Simulation summary

Task: estimate the r²SCAN result for Mo (space group Im-3m) (in shear on (001) along [100], other stresses relaxed).
Answer: shortest Mo-Mo distance (among the unstrained crystal's neighbours, at the highest stress) 2.56 Å and longest Mo-Mo distance (among the unstrained crystal's neighbours, at the highest stress) 3.32 Å